crystal & symmetry & system & expt. & method & remark & result \\
\hline
Ca$_3$MnN$_3$ & Cmcm, No. 63 & - & - & LDA & - & maximum local spin moment 1.735 μB \\
(100) Sr$_2$CoTcO$_6$ surface & I4/m, No. 87 & 5.5 Å slab & - & HSE06 & not the ground state & maximum local spin moment 2.506 μB \\
Mn$_3$PtS$_8$ & R-3m, No. 166 & - & - & LDA & - & maximum local spin moment 2.946 μB \\
MnCr2O8 & P-3 & - & - & LDA & - & maximum local spin moment 2.658 μB \\
TiMoVO6 & P42nm & (100) surface, 7.0 Å film & - & HISS & - & maximum local spin moment 1.638 μB \\
cubic MgZrF$_6$ & - & $\mathrm{Ta_{Zr}}$ center, site fraction 1/4 & - & r2SCAN & doubtful & maximum local spin moment 0.539 μB \\
(010) LiAg$_3$Ru$_2$O$_6$ surface & C2/m, No. 12 & 4.4 Å slab & - & r2SCAN+rVV10 & - & maximum local spin moment 0.455 μB \\
(0001) 1T-Li$_2$NiO$_2$ surface & - & 9.9 Å slab & - & HSE06 & - & maximum local spin moment 1.686 μB \\
(11-20) LiRaFeF$_6$ surface & P312, No. 149 & 5.3 Å slab & - & r2SCAN & - & maximum local spin moment 4.089 μB \\
(11-20) Tl$_2$MnSnCl$_6$ surface & R-3, No. 148 & 11.1 Å slab & - & PBEsol & not the ground state & maximum local spin moment 4.337 μB \\
H$_2$MnP$_2$O$_7$ & C2/c, No. 15 & - & - & PBEsol & - & maximum local spin moment 4.246 μB \\
cotunnite HfO$_2$ & Pnma, No. 62 & $\mathrm{Re_{Hf}}$ center, site fraction 1/8 & - & HSE06 & doubtful: differences from other cells or methods may come from unequal k-meshes, smearings or other settings & maximum local spin moment 1.686 μB \\
(11-20) Cs$_2$LiCrBr$_6$ surface & P-3m1, No. 164 & 11.2 Å slab & - & BLYP & - & maximum local spin moment 2.867 μB \\
Mn$_2$Sn$_3$O$_8$ & C2/m, No. 12 & - & - & r2SCAN & - & maximum local spin moment 4.292 μB \\
trirutile-type MgBi$_2$O$_6$ & - & $\mathrm{Sc_{Bi}}$ center, site fraction 1/8 & - & r2SCAN & - & maximum local spin moment 0.403 μB \\
cubic perovskite KFeF$_3$ & - & - & ordered moment 4.4 μB (perovskite, for Fe, neutron diffraction) & HSE06 & - & maximum local spin moment 3.746 μB \\
MnCu$_3$Te$_4$ & P-43m, No. 215 & - & - & HSE06 & - & maximum local spin moment 4.057 μB \\
(11-20) RbCrSe$_2$ surface & R-3m, No. 166 & 5.7 Å slab & - & r2SCAN+rVV10 & - & maximum local spin moment 3.248 μB \\
V$_2$Pt$_2$S$_3$Se$_5$ & P1, No. 1 & - & - & r2SCAN & - & maximum local spin moment 1.190 μB \\
CsCdVCl$_6$ & P312, No. 149 & - & - & r2SCAN & - & maximum local spin moment 1.860 μB \\
NdP & Fm-3m & - & ordered moment 1.8 μB (cubic, for Nd, 4.2 K) & LDA+U+SOC & - & maximum local spin moment 2.792 μB; maximum absolute site-resolved orbital moment m$_{orb}$ 3.112 μB \\
argutite (GeO$_2$) & - & $\mathrm{Mo_{Ge}}$ center, site fraction 1/16 & - & HSE06 & doubtful: differences from other cells or methods may come from unequal k-meshes, smearings or other settings & maximum local spin moment 1.240 μB \\
CsVMo$_2$O$_8$ & P-3, No. 147 & - & - & r2SCAN & - & maximum local spin moment 1.490 μB \\
K3Ni2F7 & I4/mmm & - & - & r2SCAN+rVV10 & not the ground state & maximum local spin moment 1.770 μB \\